{"formula": "amorphous In-Ga oxide (In:Ga = 2:1)", "case": "O atom (bonded to 2 In and 1 Ga at 1.91 to 2.20 Å), defect-free, quenched sample 3", "xc": "r2SCAN with semicore states", "remark": "such values missed their lab check; a learned potential made the glass", "¹⁷O quadrupole coupling C_Q (eQV_zz/h) [MHz]": 3.96}
{"formula": "amorphous In-Ga-O with In:Ga = 1:1", "case": "O atom (bonded to 2 In and 1 Ga at 1.83 to 2.36 Å), defect-free, quenched sample 8", "xc": "r2SCAN with semicore states", "remark": "such values missed their lab check; a learned potential made the glass", "¹⁷O quadrupole coupling C_Q (eQV_zz/h) [MHz]": 5.56}
{"formula": "amorphous In-Zn-O with In:Zn = 1:2", "case": "O atom (bonded to 2 In and 2 Zn; to 2 In and 3 Zn without the defect; 2.65 Å from the defect) at an O vacancy (charge +2; the missing O was bonded to 1 In and 3 Zn; nearest metals Zn at 2.0 Å, Zn at 2.1 Å, Zn at 2.5 Å, In at 2.8 Å and In at 2.9 Å)", "xc": "LAK on r2SCAN geometries", "remark": "such values missed their lab check; a learned potential made the glass; includes a lasting rearrangement of the glass", "¹⁷O quadrupole coupling C_Q (eQV_zz/h) [MHz]": 2.64}
{"formula": "a-InGaZnO (In:Ga:Zn = 1:3:2)", "case": "O atom (bonded to 1 In and 3 Zn; to 1 In and 2 Zn without the defect; 3.81 Å from the defect) at interstitial H (charge -1; as a hydroxyl; nearest metals Zn at 2.4 Å, Zn at 2.4 Å, Zn at 2.4 Å, Ga at 2.6 Å and In at 2.7 Å)", "xc": "LAK on r2SCAN geometries", "remark": "such values missed their lab check; a learned potential made the glass; metals trap two of the electrons, and in HSE06 such forms are almost never as stable as charge +1; includes a lasting rearrangement of the glass", "¹⁷O quadrupole coupling C_Q (eQV_zz/h) [MHz]": -2.80}
{"formula": "amorphous Ga2O3", "case": "O atom (bonded to 3 Ga; 2.86 Å from the defect) at an O vacancy with one H 3.0 Å away (charge -1; as H on metal; the missing O was bonded to 3 Ga; the metals nearest to the vacant site are Ga at 1.5 Å, Ga at 1.8 Å, Ga at 2.3 Å, Ga at 3.2 Å and Ga at 3.5 Å)", "xc": "r²SCAN", "remark": "such values missed their lab check; a learned potential made the glass; metals trap two of the electrons", "¹⁷O quadrupole coupling C_Q (eQV_zz/h) [MHz]": 5.06, "quadrupole asymmetry parameter η": 0.37}
{"formula": "a-InGaZnO (In:Ga:Zn = 1:4:1)", "case": "O atom (bonded to 3 Ga; 3.65 Å from the defect) (the lower in coupling of 2 such) at an O vacancy holding two H (charge +2; as one H on metal and a hydroxyl; the missing O was bonded to 2 Ga and 1 Zn; nearest metals Ga at 1.9 Å, Ga at 2.2 Å, Zn at 2.6 Å, Ga at 3.0 Å and Ga at 3.6 Å)", "xc": "r²SCAN", "remark": "such values missed their lab check; a learned potential made the glass", "¹⁷O quadrupole coupling C_Q (eQV_zz/h) [MHz]": 5.88, "quadrupole asymmetry parameter η": 0.30}
{"formula": "amorphous In-Ga-O with In:Ga = 1:5", "case": "O atom (bonded to 3 Ga; 3.13 Å from the defect) at an O vacancy holding one H (charge -1; as H on metal; the missing O was bonded to 3 Ga; nearest metals Ga at 1.8 Å, Ga at 1.8 Å, Ga at 2.6 Å, Ga at 3.4 Å and Ga at 3.5 Å)", "xc": "r²SCAN", "remark": "such values missed their lab check; a learned potential made the glass; metals trap two of the electrons, and in HSE06 such forms are almost never as stable as charge +1; includes a lasting rearrangement of the glass", "¹⁷O quadrupole coupling C_Q (eQV_zz/h) [MHz]": 6.31, "quadrupole asymmetry parameter η": 0.12}
{"formula": "amorphous Ga-Zn oxide (Ga:Zn = 2:1)", "case": "O atom (bonded to 3 Ga; 3.89 Å from the defect) at interstitial H (charge +1; as a hydroxyl; nearest metals Zn at 2.3 Å, Ga at 2.4 Å, Zn at 2.8 Å, Ga at 3.0 Å and Ga at 3.1 Å)", "xc": "r²SCAN", "remark": "such values missed their lab check; a learned potential made the glass", "¹⁷O quadrupole coupling C_Q (eQV_zz/h) [MHz]": 6.62, "quadrupole asymmetry parameter η": 0.30}